Q: What does r2SCAN give for monoclinic Mg3Nb2O8 [C2/m, #12] (-2% uniaxial deformation along [100])?
A: The calculated bandgap energy is 4.82 eV.

Q: What does PBEsol give for trigonal LaAgSeSO8 [P3m1, #156] (under biaxial strain of -1.2% in the (0001) plane)?
A: The atomic volume is 15.4 Å^3/atom.

Q: What does PBEsol give for orthorhombic ordered In0.25Al0.75P [Amm2, #38] (under biaxial strain of -2% in the (100) plane) (remark: doubtful)?
A: The average ε_∞ is 8.898 and the isotropically averaged refractive index n(λ → ∞) is 2.983.

Task: estimate the GFN1-xTB (tight binding) result for cubic tungsten trisulphide (WS3) [Pm-3m, #221].
Answer: atomic volume 25.4 Å^3/atom

Q: What does mBEEF give for tetragonal VAg3 [I4/mmm, #139] (remark: not the ground state; doubtful: it includes the strain energy of another functional's geometry)?
A: The enthalpy of formation is 0.16 eV per atom.

Q: What does rev-vdW-DF2 give for trigonal HfZrTaS6 [P3m1, #156]?
A: The enthalpy of formation is -1.51 eV per atom.

Task: estimate the PBEsol result for hexagonal LaTlSeTe [P-6m2, #187] (under biaxial strain of -1.6% in the (0001) plane).
Answer: atomic volume 32.7 Å^3/atom

Q: What does GFN1-xTB (tight binding) give for tetragonal Ag8Pb [I4/mmm, #139]?
A: The atomic volume is 19.3 Å^3/atom.

Task: estimate the TASK result for tetragonal RbMgSb [P4/nmm, #129] (remark: doubtful).
Answer: directionally averaged hole effective mass (harmonic mean) 0.601 m₀

Q: What does PBEsol give for AgTeO3 [P21/m]?
A: The polycrystalline shear modulus in the Voigt-Reuss-Hill approximation is 34.74 GPa, the Young's modulus (Voigt–Reuss–Hill average) is 90.93 GPa, the ν (Hill average) is 0.309, the polycrystalline longitudinal elastic wave velocity v_l is 4.256 km/s, the transverse sound velocity v_t of the polycrystalline aggregate is 2.239 km/s and the Debye temperature (elastic) is 312.4 K.

Task: estimate the r2SCAN result for tetragonal Pt4NiCu5 [P4/mmm, #123] (under biaxial strain of -1% in the (001) plane).
Answer: strain energy E_s 1.297 meV per atom and ⟨σ_∥⟩ (tension positive) -1.344 GPa

Task: estimate the MACE-MPA-0 (machine-learned potential) result for rhombohedral TiBi2AlO6 [R3, #146].
Answer: elastic stiffness constant C44 40.04 GPa, ν (Hill average) 0.334, polycrystalline longitudinal elastic wave velocity v_l 4.589 km/s, transverse sound velocity v_t of the polycrystalline aggregate 2.292 km/s and Debye temperature (elastic) 333.9 K

Q: What does BLYP give for orthorhombic HfTi2N [Cmmm, #65]?
A: The atomic volume is 15.4 Å^3/atom.

Task: estimate the r2SCAN result for trigonal ytterbium oxysulfide (Yb2O2S) [P-3m1, #164] (under 12 GPa).
Answer: atomic volume 14.2 Å^3/atom

Task: estimate the PET-OMat-S (machine-learned potential) result for tetragonal MnFe6Ni7 [P4/mmm, #123].
Answer: minimum optical phonon frequency ω_min at the Γ point (imaginary modes negative) 49.63 cm⁻¹

Task: estimate the r2SCAN result for Ga2Al4Sb5P [P3m1].
Answer: enthalpy of formation -0.26 eV per atom

Q: What does r2SCAN give for orthorhombic Zr2TiRh3 [Immm, #71] (+4.5% uniaxial deformation along [001])?
A: The atomic volume is 17.3 Å^3/atom.

Q: What does PBEsol give for CdOsF6 [R-3]?
A: The enthalpy of formation is -1.79 eV per atom.

Q: What does MACE-MPA-0 (machine-learned potential) give for cubic Mg6WO8 [Fm-3m, #225]?
A: The atomic volume is 10.7 Å^3/atom.

Q: What does HSE06 give for tetragonal yttrium disilicide (YSi2) [I41/amd, #141] (cell parameters taken from USi2)?
A: The calculated bandgap energy is 0.00 eV.
In experiments on unstrained YSi2 (phase not stated), the band gap is 0 eV (metallic, no gap).

Task: estimate the PBEsol+DMFT result for cubic LiNbOsSn [F-43m, #216].
Answer: largest screened d-shell local moment in the paramagnetic phase 0.000 Bohr magnetons and largest instantaneous d-shell magnetic moment 1.692 Bohr magnetons

Task: estimate the PET-OMat-S (machine-learned potential) result for Ba2GeTe4 [P21/m].
Answer: enthalpy of formation -1.04 eV per atom

Task: estimate the PET-OMat-S (machine-learned potential) result for RuFe3Cd4 [P4/mmm] (remark: doubtful: the cell is unstable against strain in DFT).
Answer: elastic stiffness constant C11 87.37 GPa, elastic stiffness constant C12 121.3 GPa, elastic stiffness constant C13 86.86 GPa, elastic stiffness constant C33 152.8 GPa and elastic stiffness constant C44 56.28 GPa

Task: estimate the PET-OMat-S (machine-learned potential) result for tetragonal Mn3Ni [I4/mmm, #139].
Answer: atomic volume 11.3 Å^3/atom